{"formula": "a free-standing (111) film of 5 cation layers cut from cubic P-43m HfO2", "case": "bare, held to its symmetry", "xc": "one-shot HSE06 on r²SCAN+rVV10 orbitals and geometries", "remark": "not checked against measurements", "energy of the crystal that it was cut from relative to the bulk monoclinic (P21/c) phase [meV per cation]": 184.8}